Calculated properties

With PBEsol, we obtain for LuSb2O4Cl [No. 123] an E_f of -2.1 eV atom⁻¹.

Calculations on Au2ZnSnTe4 [No. 121] with HSE06 (remark: doubtful: it includes the strain energy of another functional's geometry) yield an E_f of -0.2 eV atom⁻¹.